bulk CoO crystal in Fm-3m, etch reaction CoO(s) + 2 Hhfac(g) → Co(hfac)2(g) + H2O(g) by HSE06-D3(BJ)//r2SCAN+rVV10 (remark: only r2SCAN+rVV10 has a lab check's verdict; another spin state is close in energy) => ΔE_rxn per atom removed (overall reaction) -0.12 eV
bulk Ga2O3 in C2/m, etch reaction 1/2 Ga2O3(s) + 3 HCl(g) + 2 CO(g) → GaCl3(CO)2(g) + 1.5 H2O(g) by HSE06-D3(BJ)//r2SCAN+rVV10 (remark: only r2SCAN+rVV10 has a lab check's verdict) => ΔE_rxn per atom removed (overall reaction) -0.65 eV
fluorinated monoclinic ZrO2(-111), with 18.0 F per nm², reaction Zr* + 4 F* + CH4(g) → Zr vacancy + ZrF3(CH3)(g) + HF(g) at a top Zr atom (originally bonded to already come out onto the surface, 6.4 Å from its site, and has 6 F), in a rebuilt form of the surface, 1.33 nm² cell by rev-vdW-DF2//r2SCAN+rVV10 (remark: r2SCAN+rVV10 missed its lab check on which materials etch; the surface has many rebuilt forms, and lower ones may exist; the surface is metastable, as it has a lower form) => ΔE_rxn per atom removed (overall reaction) 4.34 eV
fluorinated anatase TiO₂(101), with 10.3 F per nm², reaction Ti* + 4 F* + 3 Sn(acac)2(g) → Ti vacancy + TiF(acac)3(g) + 3 SnF(acac)(g) at a top Ti atom (originally bonded to 4 O and 2 F), 1.16 nm² slab cell by RPBE//r2SCAN+rVV10 (remark: r2SCAN+rVV10 missed its lab check on which materials etch) => ΔE_rxn per atom removed (overall reaction) 1.48 eV
α-AlF₃(112̄0), reaction Al* + 3 F* + HNMe2(g) → Al vacancy + AlF2(NMe2)(g) + HF(g) at a top Al atom (originally bonded to 5 F), 1.39 nm² slab cell by RPBE//r2SCAN+rVV10 (remark: r2SCAN+rVV10 missed its lab check on which materials etch) => ΔE_rxn per atom removed (overall reaction) 3.16 eV
fluorinated α-Al₂O₃(0001) with 15.3 F/nm², reaction Al* + 3 F* + 3 SiBr4(g) → Al vacancy + AlBr3(g) + 3 SiFBr3(g) at a top Al atom (originally bonded to 3 O and 3 F), 1.37 nm² slab cell by ωB97M-V//r2SCAN+rVV10 (remark: r2SCAN+rVV10 missed its lab check on which materials etch) => ΔE_rxn per atom removed (overall reaction) 3.72 eV
LiF(100) surface, reaction Li* + F* + HNMe2(g) → Li vacancy + Li(NMe2)(g) + HF(g) at a top Li atom (originally bonded to 5 F), 1.18 nm² slab cell by rev-vdW-DF2//r2SCAN+rVV10 (remark: r2SCAN+rVV10 missed its lab check on which materials etch) => ΔE_rxn per atom removed (overall reaction) 5.46 eV
a-HfO₂ with 6.7 F/nm², reaction Hf* + 4 F* + TMEDA(g) → Hf vacancy + HfF4(TMEDA)(g) (TMEDA = tetramethylethylenediamine) at a top Hf atom (originally bonded to 5 F and 1 O), 1.19 nm² slab cell by rev-vdW-DF2//r2SCAN+rVV10 (remark: not checked against measurements; one patch of a glass that a learned potential made; the surface is metastable, as it has a lower form) => ΔE_rxn per atom removed (overall reaction) 1.56 eV